r²SCAN+DMFT at 600 K, paramagnetic run on Cr12O17 (space group C2, No. 5), double counting: following, bands: r2scan, kelvin: 600 finished: paramagnet's largest lasting local moment along one axis by DMFT = 3.08 μB
r²SCAN+DMFT at 600 K, paramagnetic run on V7O12 (space group R3c), double counting: following, kelvin: 600 finished: paramagnet's largest lasting local moment along one axis by DMFT = 1.91 μB
r²SCAN+DMFT at 600 K with U = 4.2 eV, paramagnetic run on orthorhombic perovskite SrTcO3 (space group Pnma, No. 62), u: 4.2, double counting: following, bands: r2scan, kelvin: 600 finished: paramagnet's largest lasting local moment along one axis by DMFT = 2.47 μB, largest instantaneous local moment along one axis by DMFT = 2.73 μB
r²SCAN+DMFT at 600 K, paramagnetic run on CaCuF4 (space group I4/mcm, No. 140), double counting: following, bands: r2scan, kelvin: 600 finished: paramagnet's largest lasting local moment along one axis by DMFT = 0.94 μB, largest instantaneous local moment along one axis by DMFT = 0.98 μB
r²SCAN+DMFT at 600 K, paramagnetic run on K2SrTc2O5F2 (space group I4/mmm, No. 139), double counting: following, kelvin: 600 finished: paramagnet's largest lasting local moment along one axis by DMFT = 2.49 μB, largest instantaneous local moment along one axis by DMFT = 2.73 μB
r²SCAN+DMFT at 600 K with U = 5 eV, paramagnetic run on GeV2O6 (space group P42/mnm, No. 136), u: 5.0, double counting: following, bands: r2scan, kelvin: 600 finished: paramagnet's largest lasting local moment along one axis by DMFT = 0.97 μB, largest instantaneous local moment along one axis by DMFT = 1.52 μB
PBEsol+DMFT at 600 K, paramagnetic run on orthorhombic CuGeO3, double counting: following, bands: pbesol, kelvin: 600 finished: paramagnet's largest lasting local moment along one axis by DMFT = 0.87 μB, largest instantaneous local moment along one axis by DMFT = 0.94 μB
r²SCAN+DMFT at 600 K, paramagnetic run on VSe5 (space group C2), double counting: following, bands: r2scan, kelvin: 600 finished: paramagnet's largest lasting local moment along one axis by DMFT = 1.22 μB, largest instantaneous local moment along one axis by DMFT = 1.92 μB